First-principles data

compound & space group & theory & net magnetization [μB/atom] \\
\hline
BiFeO$_{4}$ & P2/c, #13 & r²SCAN+U & 0.00 \\
Y2PdSn6 & Cmmm & r²SCAN & 0.00 \\
B$_{4}$As$_{4}$S$_{7}$ & P-1, #2 & r²SCAN+rVV10 & 0.00 \\
MnCo & P4/nmm & r²SCAN & 0.00 \\
AgIn$_{3}$Se$_{5}$ & P1, #1 & r²SCAN+rVV10 & 0.00 \\
InGa4Sb5 & I-4 & HSE & 0.00 \\
PtInSn & P4/nmm, #129 & r²SCAN & 0.00 \\
CsSc$_{22}$C$_{17}$ & P-1, #2 & r²SCAN & 0.00 \\
ZrO2 & P-3m1 & r²SCAN+rVV10 & 0.00 \\
Cs2Ta(O2)ClF4 & Cmc21 & r²SCAN+rVV10 & 0.00 \\
AcSc$_{15}$Te$_{16}$ & P-3m1, #164 & r²SCAN+rVV10 & 0.00 \\
HfPt$_{5}$Sn & P4/mmm, #123 & DFT-LDA & 0.00 \\